Simulation summary

interstitial H at the TiSi(010)/Si(110) interface, 1.59 x 10^14 cm^-2; r²SCAN (remark: an idealized interface; this method failed its lab check); n-type SBH: 0.35 eV; barrier height for hole injection from the contact: 0.43 eV
cubic ZrO₂ (110) covered by tetragonal Gd₂BiO₂ (001); r2SCAN+rVV10 with HSE06 band edges (remark: this method failed a lab check: a barrier's change between two metals on one substrate; 4f levels left out); n-type Schottky barrier: 0.35 eV; p-type Schottky barrier: 4.64 eV
P4/mmm TiAl(110) on P-3m1 La2O2Se(01-11); r2SCAN+rVV10 with HSE06 band edges (remark: this method failed a lab check: a barrier's change between two metals on one substrate); n-type Schottky barrier: 0.87 eV; p-type Schottky barrier: 2.39 eV
interstitial Cl at the HfSi₂(010)/Si(001) interface, 1.69 x 10^14 cm^-2; r²SCAN (remark: another sort of site lies lower; a lone dopant may differ; an idealized interface; this method failed its lab check); n-type SBH: 0.27 eV; barrier height for hole injection from the contact: 0.51 eV
a-Ga₀.₇Mg₀.₃O₁.₁₆N₀.₁₃/Si gate stack; r2SCAN with hybrid band edges (remark: a learned potential made the glass; this method failed its lab check); CBO (Ga₀.₇Mg₀.₃O₁.₁₆N₀.₁₃ relative to Si): -0.106 eV; VBO (Si relative to Ga₀.₇Mg₀.₃O₁.₁₆N₀.₁₃): 3.561 eV
Rh(001) on Y2O3(110) (bixbyite structure); r2SCAN+rVV10 with HSE06 band edges; n-type Schottky barrier: 2.59 eV
P63/mmc Ti2AlC(0001) on Pnma GeSe(100); r2SCAN+rVV10 with HSE06 band edges (remark: this method failed a lab check: a barrier's change between two metals on one substrate); n-type Schottky barrier: 0.01 eV; p-type Schottky barrier: 1.32 eV
Ta3Au on O-terminated diamond(001); r2SCAN with HSE06 band edges (remark: this method failed its lab check); n-type Schottky barrier: 2.98 eV; p-type Schottky barrier: 2.31 eV
1L arsenene in contact with HfSiS; r2SCAN+rVV10 with HSE06 band edges (remark: this method failed a lab check: a barrier's change between two contacts, against spectra); n-type Schottky barrier: 1.193 eV; p-type Schottky barrier: 0.911 eV
LaCu₂ deposited on 4H-SiC (0001); r2SCAN with HSE06 band edges (remark: this method failed its lab check); n-type Schottky barrier: 1.34 eV; p-type Schottky barrier: 1.79 eV
orthorhombic Al₄CO₄ (110) covered by orthorhombic Ni₂Si (001); r2SCAN+rVV10 with HSE06 band edges (remark: this method failed a lab check: a barrier's change between two metals on one substrate); n-type Schottky barrier: 2.35 eV; p-type Schottky barrier: 2.86 eV
Fm-3m ThN(110) on I-42d CuAlS2(110); r2SCAN+rVV10 with HSE06 band edges (remark: this method failed a lab check: a barrier's change between two metals on one substrate); n-type Schottky barrier: 0.78 eV; p-type Schottky barrier: 2.36 eV
ReO₃ deposited on 6H-SiC (0001̄); r2SCAN with HSE06 band edges (remark: this method failed its lab check); n-type Schottky barrier: 1.48 eV; p-type Schottky barrier: 1.43 eV
P63/mmc Pr(0001) on C2/m Zn2V2O7(021); r2SCAN+rVV10 with HSE06 band edges (remark: this method failed a lab check: a barrier's change between two metals on one substrate; 4f levels left out); n-type Schottky barrier: 0.32 eV; p-type Schottky barrier: 3.13 eV
tetragonal Ca₂ZnN₂ (001) covered by rhombohedral NiS (022̄1); r2SCAN+rVV10 with HSE06 band edges (remark: this method failed a lab check: a barrier's change between two metals on one substrate); n-type Schottky barrier: 1.23 eV; p-type Schottky barrier: 0.37 eV
a-Zr₀.₉Si₀.₁O₂/1L MoS₂ gate stack; r2SCAN with hybrid band edges (remark: a learned potential made the glass; this method failed its lab check); CBO (Zr₀.₉Si₀.₁O₂ relative to MoS₂): 1.782 eV; VBO (MoS₂ relative to Zr₀.₉Si₀.₁O₂): 1.828 eV
cubic Ca₃BiN (110) covered by tetragonal Nb₃Si₂ (110); r2SCAN+rVV10 with HSE06 band edges (remark: this method failed a lab check: a barrier's change between two metals on one substrate); n-type Schottky barrier: 0.58 eV
W on 3C-SiC(110); r2SCAN with HSE06 band edges (remark: this method failed its lab check); n-type Schottky barrier: 0.12 eV; p-type Schottky barrier: 2.11 eV; vs experimental value: W on SiC: Schottky barrier for electrons = 0.79 eV (n-type, CVD W), Schottky barrier for holes = 1.89 eV (p-type, CVD W)
rhombohedral RbSmSe₂ (101̄1) covered by cubic YSe (100); r2SCAN+rVV10 with HSE06 band edges (remark: this method failed a lab check: a barrier's change between two metals on one substrate; 4f levels left out); n-type Schottky barrier: 0.10 eV; p-type Schottky barrier: 2.42 eV
P63/mcm Nb5N6(0001) on P6322 BaAl2O4(0001); r2SCAN+rVV10 with HSE06 band edges (remark: this method failed a lab check: a barrier's change between two metals on one substrate); n-type Schottky barrier: 0.49 eV; p-type Schottky barrier: 5.14 eV
Eu deposited on β-Ga₂O₃ (100); r2SCAN with HSE06 band edges (remark: this method failed its lab check); n-type Schottky barrier: -0.02 eV; p-type Schottky barrier: 4.21 eV
monoclinic Te₂O₅ (100) covered by tetragonal YSi₂ (103); r2SCAN+rVV10 with HSE06 band edges (remark: this method failed a lab check: a barrier's change between two metals on one substrate); n-type Schottky barrier: 0.20 eV; p-type Schottky barrier: 3.13 eV
TaRu deposited on β-Ga₂O₃ (001); r2SCAN with HSE06 band edges (remark: this method failed its lab check); n-type Schottky barrier: 0.28 eV; p-type Schottky barrier: 3.91 eV
Fd-3m TiW(111) [bcc (111)] on P-3m1 MgI2(01-11); r2SCAN+rVV10 with HSE06 band edges (remark: this method failed a lab check: a barrier's change between two metals on one substrate); n-type Schottky barrier: 1.61 eV; p-type Schottky barrier: 2.52 eV
ErAs deposited on SiGe (110); r2SCAN with HSE06 band edges (remark: this method failed its lab check; 4f levels left out); n-type Schottky barrier: 0.65 eV; p-type Schottky barrier: 0.38 eV
Ho deposited on Ga₂AsP (001); r2SCAN with HSE06 band edges (remark: this method failed a lab check: a barrier's change between two contacts on one III–V crystal; this method failed a lab check: a barrier's change between two nitrides or other such compounds on Si or Ge; 4f levels left out); n-type Schottky barrier: 0.44 eV; p-type Schottky barrier: 1.37 eV
hexagonal MoS₂ (0001) covered by trigonal ZrTe₂ (0001); r2SCAN+rVV10 with HSE06 band edges (remark: this method failed a lab check: a barrier's change between two metals on one substrate); n-type Schottky barrier: 0.87 eV; p-type Schottky barrier: 0.57 eV
AgMg (110)/YF₃ (010) (β-YF3 structure); r2SCAN+rVV10 with HSE06 band edges; n-type Schottky barrier: 2.87 eV
a-Hf₀.₅Si₀.₅O₁.₂₂N₀.₅₂/4H-SiC gate stack; r2SCAN with hybrid band edges (remark: a learned potential made the glass; this method failed a lab check: barrier for electrons); CBO (Hf₀.₅Si₀.₅O₁.₂₂N₀.₅₂ relative to 4H-SiC): 1.003 eV
Os deposited on CdS (0001̄); r2SCAN with HSE06 band edges (remark: this method failed a lab check: a barrier's change between two contacts on one III–V crystal; this method failed a lab check: a barrier's change between two nitrides or other such compounds on Si or Ge); n-type Schottky barrier: 0.59 eV; p-type Schottky barrier: 1.58 eV; vs experimental value: Os on CdS: Schottky barrier for electrons = 0.53 eV (300 K, n-type; average where reported values spread)
P4/mmm MnIr(101) on R-3m MgCN2(01-12); r2SCAN+rVV10 with HSE06 band edges (remark: this method failed a lab check: a barrier's change between two metals on one substrate); n-type Schottky barrier: 2.51 eV; p-type Schottky barrier: 2.52 eV
1L antimonene in contact with Pd (100); r2SCAN+rVV10 with HSE06 band edges (remark: this method failed a lab check: a barrier's change between two contacts, against spectra); n-type Schottky barrier: 1.015 eV; p-type Schottky barrier: 0.454 eV